DFT results

Formula; Case; Theory; Remark; Result
amorphous mixed oxide of indium, gallium and zinc in the atomic proportions 4:2:3; "In atom (bonded to 5 O; to 4 O without the defect; 3.15 Å from the defect) at interstitial H (charge -1; as H on metal; nearest metals In at 1.8 Å, In at 2.2 Å, Zn at 2.4 Å, In at 2.5 Å and In at 3.1 Å)"; LAK on r2SCAN geometries; "such values missed their lab check, which had only other elements; a learned potential made the glass; usually not the lowest form at this charge"; ¹¹⁵In quadrupole coupling C_Q (eQV_zz/h) -239 MHz
monoclinic hafnia; Mo(Hf) defect, total magnetic moment 2 μB for q = 0 and 3 μB for q = -1; DD-r2SCAN; "the host also self-traps holes; from an extrapolated curve; such barriers missed their lab check, and real ones can be far lower"; classical hole-capture energy barrier from the crossing of the configuration-coordinate curves, initial charge -1 2.21 eV
a-SiO2 with an OH site density of 4.1 sites/nm²; "reaction O-H* + MoCl5 → O-MoCl4* + HCl at a full inhibitor layer of (dimethylamino)trimethylsilane (bound by SiMe3(NMe2) + H* → SiC3H9* + C2H7N; 2.8 per nm²), 1.45 nm² surface unit cell"; optB88-vdW//r2SCAN+rVV10; "not checked against measurements; an unconfirmed saddle; one patch of a glass that a learned potential made; the slab has a lower form"; "apparent activation energy relative to the separated reactants 1.60 eV; activation barrier relative to the adsorbed state 2.36 eV; transition-state energy difference between the inhibited and uninhibited surfaces (inhibited − uninhibited, each at its best site) 2.23 eV"
the transition state of the gas-phase ligand exchange SnCl4 + Al(CH3)3 → Sn(CH3)Cl3 + Al(CH3)2Cl; singlet path; ωB97X-D3(BJ); -; "magnitude of the imaginary wavenumber 91 cm-1; overall charge on the first reactant's atoms by Hirshfeld (stockholder) partitioning 0.16 e"